Within optB88-vdW on rev-vdW-DF2 geometries, an ordered monolayer of the carboxylic acid C7HF5O2 (R-COOH → RCOO* + ½ H2, R = pentafluorophenyl) on bare Cu(111) (remark: this kind of calculation missed its lab check) is found to have a packing density with the lowest energy per molecule (out of 2.6, 3.04 and 3.64) of 3.64 molecules/nm².